DFT results

Measurements on In (I4/mmm) find a band gap of 0 eV (a metal, no gap). When bcc indium is calculated with vdW-DF2, the calculated band-gap energy is 0.00 eV.
When KAgHgS2 (P1) is calculated with MGGAC, the calculated band-gap energy is 1.26 eV.
When Al$_{3}$NO$_{7}$ (No. 160) is calculated with GGA-PBEsol, the calculated band-gap energy is 2.55 eV.
When Sn$_{5}$CdTe$_{6}$ (No. 12) (+1% (001) biaxial strain) is calculated with GGA-PBEsol, the calculated band-gap energy is 0.00 eV.
When Ru$_{5}$Ta$_{4}$ (No. 139) is calculated with r²SCAN, the calculated band-gap energy is 0.00 eV.
When Ni$_{2}$Nb$_{3}$TaSi$_{4}$ (No. 8) is calculated with r2SCAN+rVV10, the calculated band-gap energy is 0.00 eV.
We ran HSE06+D3 on orthorhombic silicon disulfide (uniaxial ε_[001] = +2%, ε$_{⊥}$ = 0) and found that its calculated band-gap energy is 4.10 eV.
When In$_{3}$Ag$_{2}$Ni (No. 156) is calculated with BLYP, the calculated band-gap energy is 0.00 eV.